DyAgSe2 (P212121): calculated and measured properties

Density
- calculated, r2SCAN: 7.18 g/cm³
- calculated, r²SCANh: 7.18 g/cm³
- expt.: 7.12 g/cm³ (orthorhombic, AgErSe2 type, X-ray)